Computed values

Formula; Space group; Functional; Result
ZrNi3Ge2Si2; Pm; r²SCAN; density of states within about 0.2 eV of the Fermi level 0.368 states/eV per atom
Ti2CrN3; I4/mmm; MACE-MPA-0 (machine-learned potential); "shear modulus (Hill average) 124.0 GPa; Young's modulus (Hill average) 318.2 GPa; elastic constant C11 449.8 GPa; elastic constant C12 216.8 GPa; elastic constant C13 110.7 GPa; elastic constant C33 438.3 GPa"